- the gas-phase dissociative electron attachment e⁻ + TiCp2Me2 → TiCp2Me + CH3⁻: r²SCAN-D4//ωB97X-D3(BJ) (remark: not checked against measurements) thermochemical threshold energy at 0 K 1.81 eV
- anatase polymorph of TiO2 with substitution of 1 Ti by Al and 1 O by F in every 8 formula units, single-domain Cm phase, lowest-energy configuration sampled, clamped at its stress-free lattice, 0 K, parent anatase axes ordered a ≤ b: LDA (remark: the same calculation in r2SCAN+rVV10 missed its lab check) permittivity between fields of ±1 MV/cm (along a) 42.9, polarization induced by 1 MV/cm (along a, in the stiffer sense) 3.71 μC/cm², energy density stored at 1 MV/cm (along a, in the stiffer sense) 1.83 J/cm³, polarization induced by 1 MV/cm (along a, in the softer sense) 3.71 μC/cm², energy density stored at 1 MV/cm (along a, in the softer sense) 1.84 J/cm³
- alpha-quartz silica, H(i)-V(Si) pair, charge 0, spin 1/2, about C1 symmetry, nucleus: Si with 4 O at 1.60 to 1.61 Å, 4.09 Å from the atom with the most spin: HSE06 net spin on the atom (in its Voronoi cell) 0.000 electrons
- AlN (wurtzite), Ca content 8.33% and Si content 8.33% of cation sites, cell and ions relaxed to zero stress, one Al40Ca4Si4N48 SQS cell, single ferroelectric domain: HSE06 (remark: not checked against measurements) elastic constant C11 356 GPa, elastic constant C12 132 GPa, elastic constant C13 112 GPa, elastic constant C33 331 GPa, elastic constant C44 105 GPa
- SiH4 adsorbed on Si(100)-(2×1), with one F on each dimer atom, coverage 0.85 per nm², intact: CCSD(T)-corrected RPA+rSE//r²SCAN+rVV10 (remark: not checked against measurements) adsorption energy (negative if bound) -0.21 eV
- monoclinic hafnium oxide, H(i)-H(i) pair, total magnetic moment 1 μB for q = -1 and 0 μB for q = -2, metastable configuration at q = -2: r²SCAN (remark: one charge is never the lowest (negative U); the pair isn't bound at some charges) mass-weighted displacement ΔQ between the charge states (-1/-2) 4.71 amu^½ Å, largest displacement of an atom between the charge states (-1/-2) 0.92 Å
- a Ge dangling bond (backed by three Ge) with added F near the interface of HfO2 on Ge(001), 0.4 Å into the Ge from interface 1, the upper (001) face of Ge against HfO2: r²SCAN (remark: one site in one model; the site was built around H, so may be tight; a lower structure may be missing; not checked against measurements) passivation reaction energy (negative if exothermic) exchanging atoms with F2 molecules (Fermi level at mid-gap of Ge) -4.04 eV, passivation reaction energy (negative if exothermic) from HF, releasing 1/2 H2 (Fermi level at mid-gap of Ge) -1.22 eV
- gaseous Ti(OH)3⁻, singlet, anion of: trihydroxotitanium: ωB97X-D3(BJ) Ti-O distance (center to ligand) 1.890 Å, smallest O-Ti-O angle 119 degrees, largest O-Ti-O angle 120 degrees
- free-standing (100) slab of polar orthorhombic (Pca21) Hf0.5Zr0.5O2 with 6 cation layers, polar axis c, Hf and Zr in alternate planes, 1×2 cell, bare, doped with 2 N for O and 1 O vacancy per 51 Å² cell, dopants in the second cation layer at the face with the lower vacuum level before doping: PBEsol on r²SCAN+rVV10 geometries (remark: not checked against measurements) solution energy (taking up NH3 and giving off H2O) 2.722 eV per N, change on doping in the vacuum-level step (face with the higher vacuum level before doping minus face with the lower vacuum level before doping) -0.17 eV
- pristine (100) surface of TiN, reaction Mo(PhEt)2 → Mo(PhEt)* + PhEt* (Mo(PhEt)2 = bis(ethylbenzene)molybdenum) at a full inhibitor layer of aniline (bound by aniline → C6H6N* + ½ H2; 4.5 per nm²), 1.78 nm² surface unit cell: r²SCAN+rVV10 (remark: not checked against measurements; a structure isn't fully relaxed; a surface atom is drawn up, over an unknown barrier; from a constrained structure, not a true saddle; its electronic state is in doubt) transition-state energy (relative to the separated reactants) 4.71 eV, shift of the transition-state energy by the inhibitor (inhibited less uninhibited surface, each at its best site) 4.74 eV
- zincblende gallium antimonide, Ge(Ga), q = +1: r²SCAN displacement of Ge from the lattice site 0.01 Å
- monoclinic zirconia (P2_1/c), C(O)-C(O) pair, charge -2, on the O site with 4 Zr at 2.15 to 2.27 Å and the O site with 3 Zr at 2.05 to 2.16 Å, atom: C with 1 C at 1.52 Å and 4 Zr at 2.14 to 2.73 Å, part of the defect: r²SCAN ΔSCF (remark: such values missed their lab check; less sure, as charge may have moved towards the hole) core-level C 1s binding-energy shift (relative to interstitial C at charge +4) -10.53 eV, final-state (screening) part of the C 1s shift (relative to interstitial C at charge +4) -1.58 eV
- initially bare anatase TiO2(101), after replacing 5.2 O per nm² by S, surface unit cell of 1.16 nm²: r²SCAN+rVV10 mean Bader charge before the modification (surface Ti bonded to 1 S of the added atoms) 2.32 e, mean Bader charge after the modification (surface Ti bonded to 1 S of the added atoms) 2.21 e, mean length of the intact back bonds to O before the modification (surface Ti bonded to 1 S of the added atoms) 1.971 Å, mean length of the intact back bonds to O after the modification (surface Ti bonded to 1 S of the added atoms) 1.945 Å
- a-InGaZnO (In:Ga:Zn = 1:1:4), O atom (bonded to 2 In and 2 Zn; 2.73 Å from the defect) at interstitial H (charge -1; as H on metal; nearest metals Zn at 1.6 Å, Zn at 2.0 Å, Zn at 2.5 Å, Zn at 2.7 Å and Zn at 3.1 Å): r²SCAN (remark: such values missed their lab check; a learned potential made the glass; usually not the lowest form at this charge) quadrupole coupling C_Q of ¹⁷O -2.13 MHz, field-gradient asymmetry η 0.53
- FeB-type hafnium monosilicide (Pnma), J ∥ [010] on (101), single crystal, Fuchs-Sondheimer-type diffuse surfaces with p = 0: r²SCAN + a Boltzmann size-effect model (remark: not checked against measurements; its bulk resistivity comes from a calculation that missed its lab check) square-wire resistivity at 295 K (5 nm wide) 71.0 μΩ cm, square-wire resistivity at 295 K (10 nm wide) 44.5 μΩ cm, square-wire resistivity at 295 K (20 nm wide) 30.6 μΩ cm
- free-standing (0001) film of 4 cation layers cut from hexagonal (P-3m1) La2O3, clean slab, indexed to a 3.9 × 3.9 × 6.1 Å bulk cell: HSE06 on r²SCAN+rVV10 geometries (remark: not checked against measurements; the k-mesh can miss a band edge) ionisation energy (mean of both faces) 6.38 eV, electron affinity (mean of both faces) 1.06 eV, calculated band gap (counting any surface states) 5.32 eV